DFT results

* tin(II) oxide carbodiimide (Sn₂O(CN₂)) (space group Pccn), H at an interstitial site (Hᵢ), in the growth limit that most favours this defect: r2SCAN with HSE06 band edges formation energy with the Fermi level at midgap 1.50 eV
* Fe3Ge (space group Fm-3m), (111) surface, ending in half a plane of Ge over Fe: r2SCAN meta-GGA Δz of surface Ge (positive away from the slab center) -0.15 angstrom
* Hf2 Nb1 Sb1 (space group P4/mmm), (101) face, top layer half a plane of Nb, then Hf: r2SCAN meta-GGA directionally averaged tensile surface stress 0.9 N/m
* Hg1 Mg3 Te4 (space group P4̄3m), N on the Te site (N_{Te}): r2SCAN+rVV10 with HSE06 band edges charge-state transition level (3+/+) referenced to the VBM 0.12 eV, charge-state transition level (3+/+) under the CBM 1.86 eV, charge-state transition level (0/-) referenced to the VBM 0.43 eV, charge-state transition level (0/-) under the CBM 1.56 eV